| Formula | Space group | Case | Theory | Result |
|---|---|---|---|---|
| Mg4VO5 | I4/m | (001) surface | band alignment (HSE06, as a correction to r2SCAN+rVV10) | limiting barrier from CdTe by HSE06 -2.95 eV; barrier for holes from CdTe by HSE06 at the most stable face -2.95 eV; barrier for electrons from CdTe by HSE06 at the most stable face 4.70 eV |
| Ca1 Ce2 N5 P1 | I4/mcm | neutral Ca monovacancy, in the calcium-rich limit | r2SCAN meta-GGA | formation energy 5.84 eV |
| O4 Pb1 Ti1 | I4_1/a | - | r2SCAN+rVV10 | volume 11.4 Å³ per atom |
| Zr4BN2 | Cmcm | (130) surface | r2SCAN meta-GGA | surface energy 1.89 J/m² |
| Co1 La2 | C2/m | - | r2SCAN+rVV10 | density 6.72 g/cm³; energy above competing phases 60 meV/atom; cohesive energy 4.47 eV/atom; states at Fermi level 0.62 per eV per atom |
| Co1 Cr4 Ni1 S8 | F-43m | - | r2SCAN meta-GGA | formation energy -0.92 eV per atom |
| Pb1 Po1 | Fm-3m | (110) surface | the study of adsorption in HSE06+D4 (starting from r2SCAN+rVV10's structures) | adsorption energy of O by HSE06+D4 2.06 eV; adsorption energy of S by HSE06+D4 0.68 eV; adsorption energy of O less that of S by HSE06+D4 1.38 eV |
| HfTe4 | P21/m | - | r2SCAN meta-GGA | formation energy -0.58 eV per atom |